* Sc2SeS2 in Fddd: r2SCAN+rVV10 heat of formation -2.1 eV atom⁻¹
* Ag6 Mg3 Zn1 in #11: r²SCAN hyperbolic bandwidth 0.00 eV, C* 7, L* 87, a* 7, CIELAB yellow-blue coordinate b* 1, minimum ħω_p over polarizations 6.41 eV
* LaMgAl3 in I4mm: r²SCAN shear modulus 28 GPa, Young's modulus E 73 GPa
* strontium tellurite (SrTeO3) in #14: r²SCAN bulk modulus B_0 48 GPa
* Ge3 Zr5 in #193: r²SCAN cell volume per atom 20 Å³ per atom
* O10 Sn2 Ti3 in #1: r²SCAN ρ_calc 5.39 g/cc, ΔE vs. competing phases 35 meV per atom, cohesive energy 5.95 eV atom⁻¹
* RbBiZnTe3 in Cmcm: QSGW with the vertex fundamental gap from vertex-corrected quasiparticle self-consistent GW 1.16 eV, vertex-corrected QSGW direct band gap 1.39 eV
* barium metaantimonate (BaSb2O6) in #162: r²SCAN LTC in the direction of easiest heat flow at room temperature from the phonon Boltzmann equation at the r2SCAN level 10.64 W/(m·K)
* Al1 Ga3 U2 in #194: r²SCAN ρ_calc 10.32 g/cc, ΔE vs. competing phases 19 meV per atom, cohesive energy 4.18 eV atom⁻¹, electronic density of states at the Fermi level N(E_F) 0.42 per eV per atom
* NbV3O8 in Cmmm: r2SCAN+U cell volume per atom 10 Å³ per atom
* walstromite (BaCa2Si3O9): HSE06 calculated bandgap energy 6.5 eV
* Al4 Cu1 In1 S8 in #160: HSE06 lattice thermal conductivity κ_a at room temperature (Boltzmann transport, HSE06 hybrid functional) 4.10 W/(m·K), BTE-calculated LTC along the b axis at room temperature using HSE06 4.10 W/(m·K), c-axis κ_l at room temperature obtained by solving the BTE at the HSE06 level 4.99 W/(m·K), phonon MFP at 50% of cumulative κ_L at room temperature from the HSE06 Boltzmann transport equation 84.3 nm, isotopically pure mean κ_L at room temperature (HSE06, BTE) 4.41 W/(m·K), 4-phonon scattering normalised by total scattering for heat-transporting modes at room temperature (phonon Boltzmann equation, HSE06 hybrid DFT) 6.2 %